Simulation summary

Ta3Mn4Al (P4/mmm)
functional: DFT-r2SCAN
Vzz at the Al nucleus: -0.79 ×10²¹ V/m²
aluminum electric field gradient (EFG) asymmetry parameter: 0.00
magnitude of e²qQ/h at the Al site: 2.81 MHz
frequency of the uppermost Al NQR line: 0.844 MHz

BaZr4Te8 (R-3m)
functional: r2SCAN+rVV10
bare plasma frequency ωpl: 2.58 eV
root-mean-square Fermi velocity: 4.89 ×10⁵ m/s
ρλ: 37.1 ×10⁻¹⁶ Ω m²
plasma frequency along the direction where it is lowest: 0.64 eV
ωp,max: 3.12 eV
product of bulk resistivity and mean free path (ρ0λ) along the optimal axis: 25.3 ×10⁻¹⁶ Ω m²

monoclinic Zr2Cr3Fe (C2/m)
functional: DFT-r2SCAN
Fermi-level DOS projected onto Zr 4d orbitals (per eV per Zr atom): 0.72
Fermi-level DOS projected onto Cr 3d orbitals (per eV per Cr atom): 0.50
Fermi-level DOS projected onto Fe 3d orbitals (per eV per Fe atom): 0.47

orthorhombic Ba2YV3O8 (Pmmm)
functional: DFT-HSE06
calculated Eg^dir: 1.00 eV

Mg6CrN5 (P63/mcm)
functional: DFT-r2SCAN
ΔE_hull: 127 meV atom⁻¹
atomization energy per atom: 3.93 eV per atom
density ρ: 3.00 g/cm3

monoclinic RhRuO4 (P2_1/c)
functional: DFT-r2SCAN
minimum ruthenium–oxygen bond distance d_min: 1.93 angstrom
minimum rhodium–oxygen bond distance d_min: 1.96 angstrom

Sr2Pd4Sn3Sb (P-4m2)
functional: DFT-r2SCAN
minimum palladium–tin bond distance d_min: 2.67 angstrom
minimum palladium–antimony bond distance d_min: 2.72 angstrom
minimum strontium–palladium bond distance d_min: 3.51 angstrom

tetragonal Sr2Pd4Ge3P (P-4m2)
functional: DFT-r2SCAN
reflectivity at 450 nm: 38 %
reflectivity at 550 nm: 61 %
reflectivity at 633 nm: 68 %
reflectivity at 650 nm: 69 %

GaAs
functional: DFT-r2SCAN
Ga 4s PDOS per atom integrated over occupied states: 1.1
VBM-referenced center of mass of the occupied Ga 4s partial DOS: -6.99 eV
Ga 4p PDOS per atom integrated over occupied states: 1.8
As 4s PDOS per atom integrated over occupied states: 1.4
VBM-referenced center of mass of the occupied As 4s partial DOS: -11.02 eV
As 4p PDOS per atom integrated over occupied states: 3.6

rhombohedral Ra2AcRuO6 (R-3)
functional: DFT-r2SCAN
effective hole mass parallel to the ab plane: 3.7 mₑ
mh* along c: 3.4 mₑ

rhombohedral Ti8C5 (R-3m)
functional: DFT-r2SCAN
free-carrier plasma energy without interband screening: 2.12 eV
smallest principal value of unscreened ħω_p: 1.95 eV
energy of the lowest-lying plasmon: 18.37 eV
solar absorptance of an opaque sample: 50 %
visible light transmittance of a 10 nm film: 32 %
hyperbolic spectral bandwidth Δ(ħω): 0.00 eV

Ba3P2S8 (P21/c)
functional: r2SCAN+rVV10 shifted to the HSE06 gap
principal refractive index at 589 nm (42° from a): 2.29
RI at 589 nm (along b): 2.31
RI at 589 nm (42° from the c axis): 2.32

monoclinic K2IrBr2F4 (C2/m)
functional: DFT-r2SCAN
effective density of states in the valence band at room temperature: 9.8e+19 cm^-3
splitting between the top valence band and the next same-spin band: 0.07 eV
magnitude of the VBM offset between spin channels: 0.19 eV

monoclinic Ca2AgMnCl8 (P2/m)
functional: DFT-HSE06
largest sphere-integrated Mn moment magnitude: 4.46 μB
largest sphere-integrated Ag moment magnitude: 0.42 μB
largest sphere-integrated Cl moment magnitude: 0.13 μB

tetragonal V4MnSi3 (I4/mcm)
functional: DFT-r2SCAN
V 3d PDOS per atom integrated over occupied states: 4.1
occupied V 3d band center relative to the Fermi level: -1.91 eV
Mn 3d PDOS per atom integrated over occupied states: 5.8
occupied Mn 3d band center relative to the Fermi level: -2.55 eV
Si 3p PDOS per atom integrated over occupied states: 3.1
occupied Si 3p band center relative to the Fermi level: -3.91 eV

triclinic C18H14N4O2 (P-1)
functional: r2SCAN+rVV10
bulk modulus: 13 GPa

tetragonal Sc5Co4Pd (P4/mmm)
functional: DFT-r2SCAN
d ln μ/d ln V of the magnetic moment μ: 1.96
bulk modulus: 104 GPa

monoclinic K2USb2S6 (C2/m)
functional: r2SCAN+rVV10
hole effective mass at 2° from the a axis: 5.1 mₑ
hole effective mass at 2 degrees from the direction perpendicular to the ab plane: 35 mₑ

NiAl2O4 (Cm)
functional: r2SCAN+U
cell volume per atom: 9.3 A^3/atom

tetragonal Fe2Ni9Sn (P4/mmm)
functional: DFT-r2SCAN
electronic density of states at the Fermi level N(EF): 0.54 per eV per atom

tetragonal La2NiPt3Ga4 (P-4m2)
functional: DFT-r2SCAN
Vzz at the La nucleus: 5.16 ×10²¹ V/m²
lanthanum electric field gradient (EFG) asymmetry parameter: 0.24
magnitude of e²qQ/h at the La site: 25.7 MHz
frequency of the uppermost La NQR line: 5.47 MHz
Vzz at the Ni nucleus: 2.20 ×10²¹ V/m²
nickel electric field gradient (EFG) asymmetry parameter: 0.00

CaHfO3 (P4mm)
functional: DFT-r2SCAN
mean net atomic charge of Ca from Bader analysis: 1.63 e
mean net atomic charge of Hf from Bader analysis: 2.67 e
mean net atomic charge of O from Bader analysis: -1.43 e

monoclinic ZnAs2F8 (C2/c)
functional: DFT-HSE06
calculated band gap: 6.43 eV

trigonal Pb3Zn3WO6(PO4)2 (P321)
functional: DFT-HSE06
calculated Eg^dir: 4.57 eV
calculated band gap with SOC: 4.36 eV
calculated direct gap Eg,dir with spin-orbit coupling included: 4.44 eV